Formula	Space group	System	Method	Remark	Formation energy relative to that of off-center Ar on Cu's site [eV]
CuAl$_{2}$	I4/mcm, #140	Ar on Al's site near Al on Cu's site	DFT-PBEsol	not checked against measurements	-1.41